Zr2Ti2Fe2As3 (Amm2)
functional: r²SCAN
remark: doubtful: the cell and its end members may not have kept one structure
excess enthalpy over a mechanical mixture of Amm2 Ti₄Fe₂As₃ and Amm2 Zr₄Fe₂As₃: 66.46 meV/atom

Zr₃TiFe₂As₃ (Amm2, #38)
functional: GGA-PBEsol
excess enthalpy over a mechanical mixture of Amm2 Ti₄Fe₂As₃ and Amm2 Zr₄Fe₂As₃: -55.44 meV/atom
ν_H: 0.287
longitudinal wave velocity of the polycrystalline aggregate: 5.880 km/s
S-wave velocity of the polycrystalline material: 3.215 km/s
Θ_D (elastic): 426.1 K